We ran r²SCAN on Ag4TeF10 in No. 87 and found that its net magnetic moment μ is 0.13 μ_B/atom.